{"formula": "CsTlTiF6", "sg": "P3m1", "xc": "SevenNet-0 (machine-learned potential)", "highest Γ-point phonon frequency of the simulation cell [cm^-1]": 571.9}
{"formula": "Sr₆N₂BiSb", "sg": "Fm3̄m", "xc": "DFT (r2SCAN)", "highest Γ-point phonon frequency of the simulation cell [cm^-1]": 389.5, "E_mix (ref. Sr₃NSb and Sr₃NBi, both Pm3̄m) [meV atom⁻¹]": 0.530}
{"formula": "ZnCd₃Te₄", "sg": "P4̄3m", "xc": "PBE+D3", "remark": "doubtful: the pseudopotential, basis or grid may have caused an error", "highest Γ-point phonon frequency of the simulation cell [cm^-1]": 154.3}
{"formula": "LaIr₃B₂", "sg": "P6/mmm", "xc": "PET-MAD-S 1.6 (machine-learned potential)", "highest Γ-point phonon frequency of the simulation cell [cm^-1]": 729.3}
{"formula": "LiSbTiSnO₆", "sg": "R3", "xc": "DFT-PBE", "highest Γ-point phonon frequency of the simulation cell [cm^-1]": 709.4}
{"formula": "NaCl-type SrSe", "xc": "DFT-PBE", "highest Γ-point phonon frequency of the simulation cell [cm^-1]": 140.1}
{"formula": "ScAlN₂", "sg": "P4/mmm", "xc": "MACE-MPA-0 (machine-learned potential)", "highest Γ-point phonon frequency of the simulation cell [cm^-1]": 553.1, "E_mix (ref. ScN and AlN, both Fm3̄m) [meV atom⁻¹]": 198.2}
{"formula": "Al₂Ga₂AsPSb₂", "sg": "Pm", "xc": "PBE+D3", "highest Γ-point phonon frequency of the simulation cell [cm^-1]": 367.9}
{"formula": "Si₃Ge", "sg": "P4̄m2", "xc": "Tersoff (force field)", "highest Γ-point phonon frequency of the simulation cell [cm^-1]": 518.0, "enthalpy of mixing ΔH_mix with respect to pure Fd3̄m germanium and Fd3̄m silicon [meV atom⁻¹]": 5.782}
{"formula": "Ag₃W", "sg": "Fm3̄m", "xc": "vdW-DF-cx", "highest Γ-point phonon frequency of the simulation cell [cm^-1]": 179.5}
{"formula": "Hg₄SeS₃", "sg": "P4̄3m", "xc": "revPBE", "highest Γ-point phonon frequency of the simulation cell [cm^-1]": 247.9, "E_mix (ref. HgS and HgSe, both F4̄3m) [meV atom⁻¹]": 3.916}
{"formula": "Cd₂ZnS₃", "sg": "C2", "xc": "DFT (r2SCAN)", "highest Γ-point phonon frequency of the simulation cell [cm^-1]": 310.1}